{"compound": "cubic In2O3", "system": "tantalum dopant on an indium site, C2-symmetric In site, charge +2", "method": "r²SCAN", "displacement of Ta from the lattice site [Å]": 0.01}